Simulation summary

tetragonal Ga2SnTe in I-42d, no. 122, (110) facet / r2SCAN+rVV10 / surface formation energy 0.61 J m⁻²
monoclinic NaVO3 (sodium metavanadate) in Cc, no. 9, (11-1) facet / r2SCAN+rVV10 (remark: perhaps lowered by a distortion) / surface formation energy 0.68 J m⁻²
tetragonal Sc2RuN in I4mm, no. 107 / DFT-r2SCAN / shear modulus 73 GPa / Young's modulus of elasticity 192 GPa
hexagonal LaB3O6 (lanthanum metaborate) in P63, no. 173 / G0W0 from r2SCAN (with r2SCAN's spin-orbit coupling added) / calculated G0W0+SOC direct band gap 8.98 eV / lowest direct bandgap relative to the fundamental bandgap (one-shot GW with spin-orbit interaction) 0.04 eV
trigonal CaNiCo2O6 in P-31m, no. 162, (11-20) facet, non-spin-polarized / r2SCAN+rVV10 (remark: perhaps lowered by a distortion) / surface formation energy 1.66 J m⁻²
monoclinic Ba13GeO14 in P21/m, no. 11, gap: HSE06, wavelength: 589, thickness: 500 / DFT-r2SCAN / calculated Kane energy parameter of the lowest vertical band-to-band transition 3.01 eV
cubic GdLu3O6 in Ia-3, no. 206 / DFT-r2SCAN (remark: the magnetic order is undecided) / maximum local magnetic moment 6.85 Bohr magnetons / saturation magnetization 0.57 T / E(lowest non-FM order) − E(FM) 0.0 meV per magnetic atom
monoclinic PtS2 (platinum disulfide) in P2/m, no. 10 / vdW-DF-cx / magnetization M 0.00 Bohr magnetons per atom
hexagonal Y3GaN2 in P63/mmc, no. 194 / Meep, on r2SCAN / wire-grid extinction ratio (ER) at λ = 365 nm 12.5 dB / wire-grid transmittance T at λ = 365 nm 65 %
orthorhombic Ba2InSbSe5 in Cmc21, no. 36 / r2SCAN+rVV10 / magnetization M 0.00 Bohr magnetons per atom
GaSI7 in Pc / HSEsol / ε_s 9.8
rhombohedral CuZr2N3 in R-3m, no. 166 / r2SCANh / mean atomic volume 13.2 Å³/atom